paraelectric SrBi2Ta2O9 [I4/mmm] was studied in r2SCAN with the gap of HSE06, with independent particles, where its maximum principal index of refraction at λ = 450 nm equals 2.38.
Sn3(PO4)F3 [R3] was studied in r2SCAN with the gap of HSE06, with independent particles, where its maximum principal index of refraction at λ = 450 nm equals 1.89.